Calculated properties

Within r²SCAN on HSE06 geometries, the point defect Ni_La in A-type La2O3 (charge -2, spin 1/2, about C1 symmetry, nucleus: La with 7 O at 2.37 to 2.72 Å and 1 Ni at 3.02 Å, 3.02 Å from the atom with the most spin) (remark: hardly checked against measurements for such a metal; the isotropic part lacks core polarization) is found to have an isotropic ¹³⁹La hyperfine coupling a of -7.92 MHz and an axial ¹³⁹La hyperfine coupling b (A∥ = a + 2b) of -0.85 MHz.